First-principles data

1. Na3NpO4(OH)2·6H2O (C2/c): r2SCAN+rVV10 elastic constant (C46) -0.3 GPa
2. Cu(BF₄)₂ (C2/m, No. 12): r2SCAN+rVV10 elastic constant (C46) -3.0 GPa
3. Co₅Ni₄ (I4/mmm, No. 139): r2SCAN elastic constant (C11) 412 GPa, elastic constant (C12) 79.2 GPa, elastic constant (C13) 182 GPa, elastic constant (C33) 300 GPa, elastic constant (C44) 154 GPa, elastic constant (C66) 42.6 GPa
4. Zn₂GeF₈ (C2/m, No. 12): r2SCAN elastic constant (C11) 143 GPa, elastic constant (C12) 36.7 GPa, elastic constant (C13) 62.3 GPa, elastic constant (C22) 197 GPa, elastic constant (C23) 37.8 GPa, elastic constant (C33) 133 GPa
5. Sr5Mg4 (C2/m): r2SCAN elastic constant (C46) 0.6 GPa
6. Sr2Ir3PdSn4 (P-4m2): r2SCAN elastic constant (C11) 138 GPa, elastic constant (C12) 76.0 GPa, elastic constant (C13) 99.8 GPa, elastic constant (C33) 141 GPa, elastic constant (C66) 7.1 GPa
7. Heusler ErCu₂In: r2SCAN elastic constant (C11) 144 GPa, elastic constant (C12) 76.6 GPa, elastic constant (C44) 57.5 GPa
8. Ca₃C₃Se (P6̄m2, No. 187): r2SCAN elastic constant (C11) 115 GPa, elastic constant (C12) 64.0 GPa, elastic constant (C13) 19.6 GPa, elastic constant (C33) 136 GPa, elastic constant (C44) 29.0 GPa